Computed values

crystal	system	theory	remark	result
4H-SiC(1-100)/SiO2 interface structure	Si atom (bonded to 4 C at 1.84 to 1.93 Å; 2.1 Å from the defect's centre; 1.1 Å into the 4H-SiC from the interface) at interstitial H (charge -1; 1.7 Å into the 4H-SiC from the interface) in a stack	PBEsol ΔSCF on HSE06 geometries	atoms' shifts narrowly missed their lab check; one small model of the interface; the frozen core made Si's shifts 12% too large in test molecules	Si 2p BE shift vs. the same atom without the defect -0.51 eV; initial-state Si 2p binding energy shift relative to the same atom in the defect-free structure -0.53 eV; final-state contribution to the Si 2p core-level shift relative to the same atom without the defect 0.02 eV
nitrided SiO2 on (001) silicon	Si atom (bonded to 1 Cl at 2.06 Å and 3 Si at 2.34 to 2.39 Å; bonded to the added Cl; 1.4 Å into the Si from the interface) at a Si dangling bond (backed by three Si) with added Cl (charge 0; 0.4 Å into the Si from the interface) in a stack	HSE06 ΔSCF	atoms' shifts narrowly missed their lab check; one small model of the interface; the frozen core made Si's shifts 12% too large in test molecules	silicon 2p core-electron binding energy relative to its average inside the Si with the defect absent 0.87 eV